Crystal, System, Method, Remark, Result
interstitial F in a stack of monoclinic HfO2(010) between TiN(001) electrodes with 3.7 more O per nm², "10.7 Å from the electrode's outer plane at interface 1, in the monoclinic HfO2, 9.4×10¹³ per cm²", LAK, one site in one model, "charge state q(EF = EF,electrode) -1 e; electrons donated by the defect to the electrode (Bader) -0.46; Bader partial charge of F -0.82 e"
an O vacancy in a stack of orthorhombic Hf0.5Zr0.5O2 between W(001) electrodes with 6.0 more O per nm², "7.1 Å from the electrode's outer plane at interface 1, in the orthorhombic Hf0.5Zr0.5O2, at a site bonded to 1 Hf + 2 Zr, 7.5×10¹³ per cm²", LAK, one site in one model; only metastable here, "charge state q(EF = EF,electrode) 1 e; electrons donated by the defect to the electrode (Bader) 0.40"
Al substituting for Zr in a TiN(001)/monoclinic ZrO₂(010)/TiN(001) stack, "within the monoclinic ZrO₂ layer, d = 10.7 Å from the electrode's outermost plane, interface 2, 7 O neighbours, 9.2×10¹³ cm^-2", HSE, one site in one model, "charge state q(EF = EF,electrode) -1 e; electrons donated by the defect to the electrode (Bader) -0.38; shortest bond distance from the Al atom, to a neighboring O 1.9 Å; Bader partial charge of Al 2.59 e"